DFT results

Crystal  System  Theory  Remark  Result
Σ7 (321)[-111] symmetric tilt grain boundary in fluorite NiSi2  -  RPBE  not checked against measurements  work of separation 1.32 J m⁻²
clean Ru(0001) single-crystal surface  ordered monolayer of the phosphonic acid C8H19O3P (R-PO(OH)2 → RPO3* + H2, R = octyl), 3.97 molecules per nm², 1 per cell  rev-vdW-DF2  this kind of calculation missed its lab check; such changes were mostly too negative  work function change upon coating -1.20 eV
Ga-substituted SiGe (F-43m, Si-site dopant fraction 6.25%, dopant concentration 1.5×10²¹ cm⁻³)  ordered alloy, periodic array of neutral dopants, at the undoped r2SCAN lattice, no spin-orbit coupling  HSE06 on r2SCAN geometries  this method missed its lab check  computed energy gap change due to doping, between the band edges of host character -0.109 eV
dried non-crystalline SiO2 with strained, surface-exposed Si and free OH at an areal density of 1.4 nm⁻²  C atom (in C5H7O2; bonded to H and 2 C) of reacted acetylacetone (enol) (split into C5H7O2 (on Si) and H (on O)), coverage 0.69 per nm²  r2SCAN+rVV10  one small patch, and a learned potential made the glass; the surface is metastable, as it has a lower form; other products may be lower  d(C–H) 1.08 Å; shortest C–C bond length 1.38 Å; d_max(C–C) 1.41 Å; height along the surface normal, measured from the adsorbate-free slab's topmost heavy atom 0.9 Å